CsRbOs4O12 (I-4m2), -2% biaxial strain in the (001) plane
functional: MACE-MPA-0 (machine-learned potential)
atomic volume: 14.7 Å3/atom

B₄NP₃ (R3m, rhombohedral)
functional: GFN1-xTB (tight binding)
Voigt–Reuss–Hill shear modulus: 133.0 GPa
Young's modulus (Voigt–Reuss–Hill average): 324.2 GPa
C11: 353.9 GPa
C12: 118.6 GPa
C13: 83.47 GPa
C33: 456.1 GPa